DFT results

## Sb$_{2}$S$_{3}$ (antimony sulfide) (P$\bar{1}$, triclinic)
r2SCAN and r2SCAN+rVV10 results
maximum polar-mode LO frequency ω$_{LO}$: 351 1/cm

## Cu$_{2}$SiSeS$_{2}$ (Imm2, orthorhombic)
r2SCAN meta-GGA results
maximum polar-mode LO frequency ω$_{LO}$: 571 1/cm

## C$_{2}$H$_{4}$N$_{8}$O$_{2}$Zn (C2/c, monoclinic)
r2SCAN and r2SCAN+rVV10 results
maximum polar-mode LO frequency ω$_{LO}$: 3498 1/cm

## CsSb (P212121)
r2SCAN and r2SCAN+rVV10 results
maximum polar-mode LO frequency ω$_{LO}$: 154 1/cm

## Eu(ClO$_{4}$)$_{3}$ (europium perchlorate) (P6$_{3}$/m, hexagonal)
PBEsol+U results
maximum polar-mode LO frequency ω$_{LO}$: 1275 1/cm

## Cs4SnO4 (P21/c)
r2SCAN and r2SCAN+rVV10 results
maximum polar-mode LO frequency ω$_{LO}$: 644 1/cm

## BaMnV2O8 (C2/m)
r2SCAN+U and HSE06 results
maximum polar-mode LO frequency ω$_{LO}$: 984 1/cm

## Sr$_{5}$Ga$_{6}$O$_{14}$ (P2$_{1}$/c, monoclinic)
r2SCAN meta-GGA results
maximum polar-mode LO frequency ω$_{LO}$: 766 1/cm